Simulation summary

[HSE06] m-ZrO₂, (C_O + Nb_Zr) complex, charge 0, spin 1/2, on the O site with 4 Zr at a mean 2.21 Å, about C1 symmetry, nucleus: C with 1 Nb at 2.01 Å and 3 Zr at 2.27 to 2.38 Å, part of the defect and with the most spin (remark: this charge is never the stable one): carbon-13 contact hyperfine coupling = 32.0 MHz, ¹³C anisotropic hyperfine parameter b (A∥ = a + 2b) = 56.7 MHz, ∫(ρ↑ − ρ↓) dV over the atom's Voronoi cell = 0.696 electrons, spin-up minus spin-down s occupation in the atom's PAW sphere = 0.016 electrons, p-orbital spin population in the atom's PAW sphere = 0.339 electrons
[DD-PBE0 on HSE06 geometries] 4H-SiC in P63mc, C on Si's site next to C on Si's site, 4H polytype, charge +1, spin 1/2, on the quasi-cubic site of Si and the quasi-cubic site of Si, about C1 symmetry, nucleus: C with 4 Si at 1.87 to 1.90 Å, 2.92 Å from the atom with the most spin: carbon-13 contact hyperfine coupling = 14.2 MHz, ¹³C anisotropic hyperfine parameter b (A∥ = a + 2b) = 4.78 MHz, ∫(ρ↑ − ρ↓) dV over the atom's Voronoi cell = 0.043 electrons
[DD-PBE0 on HSE06 geometries] diamond (C), (Al_C + Cᵢ) complex, charge 0, spin 1/2, about C1 symmetry, nucleus: C with 4 C at 1.42 to 1.57 Å and 1 Al at 2.24 Å, 2.2 Å from the atom with the most spin: carbon-13 contact hyperfine coupling = 56.4 MHz, ¹³C anisotropic hyperfine parameter b (A∥ = a + 2b) = 4.63 MHz, ∫(ρ↑ − ρ↓) dV over the atom's Voronoi cell = 0.034 electrons
[HSE06] w-AlN, (C_N + O_N) complex, charge -1, spin 1/2, about Cs symmetry, nucleus: C with 4 Al at 1.89 to 1.90 Å, part of the defect, 3.57 Å from the atom with the most spin (remark: this charge is never the stable one; rough, as it's sensitive to the k-mesh): carbon-13 contact hyperfine coupling = 5.61 MHz, ¹³C anisotropic hyperfine parameter b (A∥ = a + 2b) = 0.55 MHz